compound & system & theory & remark & ¹¹⁵In quadrupole coupling C_Q (eQV_zz/h) [MHz] \\
\hline
low-density non-crystalline InGaZnO$_4$ (mass density 5.53 g/cm³) & In atom (bonded to 6 O; 3.10 Å from the defect) at interstitial H (charge -1; as a hydroxyl; nearest metals In at 2.5 Å, Ga at 2.6 Å, In at 2.8 Å, In at 2.8 Å and Zn at 2.9 Å) & HSE06 on r²SCAN geometries & such values missed their lab check, which had only other elements; a learned potential made the glass; it may ionize in a larger cell; metals trap two of the electrons, and in HSE06 such forms are almost never as stable as charge +1 & -105 \\